Simulation summary

* niobium(IV) oxide (NbO2) in P-1, (010) surface plane, 8.6 Å slab: hybrid DFT (HSE06) (remark: doubtful: it includes the strain energy of another functional's geometry) γ_surf 0.8 J/m²
* Na2AcYSe4 in P2/m, neutral Ac vacancy, 32-atom cell: hybrid DFT (HSE06) theoretical largest spacing between adjacent energy levels near the Fermi level 2.105 eV, theoretical highest occupied to lowest unoccupied eigenvalue gap 0.000 eV, total magnetic moment per cell 3 μB, maximum site-projected spin moment 0.353 μB
* HfSnS4 in C2/m, arsenic replacing sulfur (AsS) (next to 2 Hf and 1 Sn), site fraction 1/24: r2SCAN+D3(BJ) substitutional energy 2.8 eV
* La18Ir3Co2Ni in P-1: DFT (PBEsol) cell volume per atom 32 Å³/atom
* VCo2Ni in R-3m, (0001) surface plane, 12.0 Å slab: DFT (PBEsol) (remark: doubtful) theoretical energy band gap 0.0 eV
* NbVSi in Pnma, (001) surface plane, 3.9 Å slab: N12 (remark: doubtful: it includes the strain energy of another functional's geometry) γ_surf 3.2 J/m²
* KCu2TaSe4 in Pm: DFT (r2SCAN) a-axis length 5.674 angstrom, lattice constant b 7.748 angstrom, lattice parameter c 9.974 angstrom
* lead monoselenide (PbSe) in P6_3/mmc, (11-20) surface plane, 4.2 Å slab: sX-LDA CBM depth below vacuum 3.7 eV [expt.: PbSe (Fm-3m): electron affinity 4.2 eV]
* FeZn6 in Fm-3m, nickel replacing iron (NiFe), site fraction 1/4: WC mean density of states in a window of roughly ±0.4 eV centred on E_F 0.398 states/eV per atom, spin polarisation in the vicinity of the Fermi level -6.59 %, total magnetic moment per cell 3.697 μB, maximum site-projected spin moment 1.309 μB
* Li2CdSb, (110) thin film, approx. thickness 7 Å, Tl instead of the outermost Cd: MS-B86bl (remark: doubtful: the k-mesh, or the interpolation on it, may be too coarse) work function φ 3.6 eV
* V2RhGa in I4/mmm: PET-OMat-S (machine-learned potential) bulk modulus B 179 GPa
* BaPd2Ga in R-3m: SevenNet-0 (machine-learned potential) cell volume per atom 24 Å³/atom
* Ta2W3Mo4 in P-3m1, Hf substituting for Mo (next to 1 Mo, 3 Ta and 4 W), 1 in 16: PET-OMat-S (machine-learned potential) substitutional energy 0.5 eV
* CdI2-type calcium diiodide: evGW0@r2SCAN theoretical minimum direct energy gap 6.752 eV
* KCeSe4 in P4/nbm, (100) surface plane, 12.5 Å slab: EV93 mean density of states in a window of roughly ±0.2 eV centred on E_F 0.967 states/eV per atom, spin polarisation in the vicinity of the Fermi level 97.04 %, maximum site-projected spin moment 0.856 μB
* PbSnS2 in C2/m: hybrid DFT (HSE06) theoretical energy band gap 0.2 eV [expt.: PbSnS2 (Pnma): optical gap 1.05 eV]
* LaY5Sb6 in C2/m, (010) surface plane, 13.1 Å slab: DFT (PBEsol) work function φ 4.0 eV
* ZrV6Sn4 in C2/m, neutral tin vacancy defect (Va_Sn) (12-fold site), supercell size: 33 atoms: DFT (r2SCAN) mean density of states in a window of roughly ±0.4 eV centred on E_F 0.665 states/eV per atom
* SrMg8Zn4 in C2/m, neutral zinc vacancy defect (VZn), 26-atom supercell, referenced to the pure elements: DFT (r2SCAN) formation enthalpy 1.1 eV
* Pb5SSe3Te in Cm, neutral lead on the selenium site (PbSe) (site 3 of 3), supercell size: 30 atoms: DFT (PBEsol) (remark: doubtful: the moment doesn't fit the electron count, so bands are partly filled on this k-mesh) total magnetic moment per cell 0.509 μB, maximum site-projected spin moment 0.076 μB
* Ga2Al3PAs4 in Imm2, (010) surface plane, 8.0 Å slab: mBEEF CBM depth below vacuum 4.2 eV
* Y2IrIn in P4/mmm, (110) surface plane, 9.7 Å slab: HISS work function φ 3.5 eV
* Rb3O4F in I4/mmm, (100) surface plane, 8.1 Å slab: DFT (r2SCAN) work function φ 3.7 eV
* Pb5SnS3Se3 in P3m1, As substituting for S (site 2 of 3), 8.33% As: DFT (r2SCAN) a-axis length 4.274 angstrom, lattice parameter c 20.98 angstrom, average of the 6 shortest interatomic distances from the doping site 2.929 angstrom, volumetric strain based on volume per atom -0.106 %
* La2BiSbTe2 in P-4m2, tungsten replacing bismuth (WBi), site fraction 1/4: DFT (PBEsol) (remark: doubtful) substitutional energy 4.8 eV
* Pb2CdO2Cl2 in C2/m, sheet, 2 layers: TM CBM depth below vacuum 3.1 eV
* Ba2TiFeO6 in Fm-3m: DFT (r2SCAN) mean density of states in a window of roughly ±0.4 eV centred on E_F 0.171 states/eV per atom, spin polarisation in the vicinity of the Fermi level 85.67 %, maximum site-projected spin moment 3.468 μB
* Zr6IrTe2 in P31m: DFT (r2SCAN) mean density of states in a window of roughly ±0.4 eV centred on E_F 0.630 states/eV per atom
* caesium hexachlororuthenate(IV) (Cs2RuCl6) in Fm-3m, (110) surface plane, 7.2 Å slab: DFT (r2SCAN) total magnetic moment per atom 0.2 Bohr magnetons per atom
* B2PAs in I-42d, (110) surface plane, 6.6 Å slab: DFT (PBEsol) CBM depth below vacuum 5.1 eV
* YNiZn3 in P2_1/m, (100) surface plane, 12.1 Å slab: DFT (r2SCAN) work function φ 3.4 eV
* Li2O in Pnma: r2SCAN0+SOC theoretical largest spacing between adjacent energy levels near the Fermi level 9.027 eV, theoretical highest occupied to lowest unoccupied eigenvalue gap 9.027 eV [expt.: Li2O (Fm-3m): band gap 8.0 eV (single crystal)]